Computed values

At the r2SCAN+rVV10 level, the etch step (*Si)2(*SiF)CF + HF(g) → (*Si)(*SiF)CHF + *SiF (HF breaking the C-Si back bond; C in place of the reacting Si atom) on Si(100)-(2×1), with one F on each dimer atom (1.18 nm² cell) (remark: not checked against measurements) shows an initial-state adsorption energy Ead (negative for binding) of -0.43 eV and a ΔE (separated reactants → product) of -0.99 eV.
According to ωB97M-V//r2SCAN+rVV10, the etch step (*O)2SiF2 + CF2(g) → (*O)SiF2-CF2-*O (CF2 inserting into the Si-O back bond; once the site has reacted with 1 HF) on α-cristobalite SiO2(101) with 4.9 ≡Si-OH per nm² (one OH per surface Si bearing it) (surface unit cell of 1.63 nm²) (remark: not checked against measurements) has a binding energy of the reactant on the surface before reaction (negative if bound) of -0.34 eV and a ΔE_rxn (separated reactants → product) of -0.80 eV.
According to HSE06-D3(BJ)//r2SCAN+rVV10 with a CCSD(T) cluster correction, the etch step (*Ge)3GeH + H2O(g) → (*Ge)3Ge(OH) + H2(g) (H2O replacing H) on (111)-oriented germanium in which every top surface atom carries one H atom (1.25 nm² supercell) (remark: not checked against measurements) has an initial-state adsorption energy Ead (negative for binding) of -0.10 eV, an E(separated products) − E(separated reactants) of 0.07 eV, a reaction energy ΔEr (free reactants to adsorbed products, desorption excluded) of 0.00 eV and a desorption energy of the gas-phase product of 0.06 eV.
According to HSE06-D3(BJ)//r2SCAN+rVV10, the reaction N-AlCl2* + NH3 → N-AlCl(NH2)* + HCl (co-reactant's ligand exchange; following N-H* + AlCl3 → N-AlCl2* + HCl; the grafted Al is bonded to one N and two NH2 of the surface) on AlN(10-10) with NH2 on every surface Al and H on every surface N, one per atom (surface cell area 0.93 nm²) (remark: not checked against measurements) has a pre-reaction adsorption energy, negative when bound of -0.52 eV, an energy of reaction between isolated reactants and isolated products of 1.11 eV, an E(adsorbed products) − E(separated reactants), before desorption of -0.16 eV and a desorption energy of the gaseous product of 1.27 eV.
At the RPBE//r2SCAN+rVV10 level, the reaction N-H* + GaEt3 → N-GaEt2* + C2H6 (first ligand exchange) on (0001) surface of β-Si3N4 covered by 6.0 NH2 and 6.0 NH per nm² (surface cell area 1.50 nm²) (remark: not checked against measurements) shows a pre-reaction adsorption energy, negative when bound of 0.24 eV, an energy of reaction between isolated reactants and isolated products of -0.35 eV, an overall reaction energy at the best site found, separated reactants to separated products of 0.28 eV, an E(adsorbed products) − E(separated reactants), before desorption of -0.06 eV and a desorption energy of the gaseous product of -0.29 eV.
At the RPBE//r2SCAN+rVV10 level, the reaction Hf(NEtMe)4 → Hf(NEtMe)3* + NEtMe* (dissociative adsorption) on clean alpha-Al2O3 (0001) (surface cell area 1.37 nm²) (remark: not checked against measurements) shows a pre-reaction adsorption energy, negative when bound of -2.35 eV, a reaction energy ΔE, separated reactants → product of -2.15 eV and a reaction energy at the most stable site found, from separated reactants to product of -2.95 eV.
At the HSE06-D3(BJ)//r2SCAN+rVV10 level, the reaction C2H2(g) → C2H2* (addition to dangling bonds; one C atom bonds to each site) at two top atoms that surface each other across a trough (bare Ge and bare Ge) on Si(110) surface with all other surface sites capped by H (surface cell area 1.25 nm²) (remark: not checked against measurements) shows a pre-reaction adsorption energy, negative when bound of -0.21 eV and a reaction energy ΔE, separated reactants → product of -2.36 eV.
At the HSE06-D3(BJ)//r2SCAN+rVV10 level, the ligand transfer O* + Hacac → O-H* + acac*, which hands acac to a top Hf atom (originally bonded to 5 O) on bare amorphous HfO2 (1.19 nm² cell) (remark: not checked against measurements; one patch of a glass that a learned potential made) shows a binding energy of the reactant on the surface before reaction (negative if bound) of -1.93 eV and a ΔE_rxn (separated reactants → product) of -3.19 eV.
According to ωB97M-V//r2SCAN+rVV10, the etch step Cl2(g) → Cl (on 1 O) + Cl (on 1 Ti) (Cl2 breaking its Cl-Cl bond) on (110) face of rutile TiO2 without adsorbates (surface unit cell of 1.15 nm²) (remark: not checked against measurements; sensitive to the slab's thickness) has a binding energy of the reactant on the surface before reaction (negative if bound) of -0.59 eV and a ΔE_rxn (separated reactants → product) of -0.71 eV.